DFT results

Bi2TeS2 [R3m, no. 160] was studied in r²SCAN+rVV10 with HSE06 band edges, where its p type limit above valence band equals 0.24 eV and its n type limit below conduction band equals -0.11 eV.
Within r²SCAN+rVV10 with HSE06 band edges, ordered GeSe0.75S0.25 [P-1, no. 2] is found to have a p type limit above valence band of -0.30 eV and a n type limit below conduction band of 0.57 eV.
Within r²SCAN+rVV10 with HSE06 band edges, WSeS [P-3m1, no. 164] is found to have a p type limit above valence band of -1.53 eV and a n type limit below conduction band of -0.97 eV.
Ca3InP3 [Pnma, no. 62] was studied in r²SCAN with HSE06 band edges, where its p type limit above valence band equals -0.02 eV and its n type limit below conduction band equals 0.08 eV.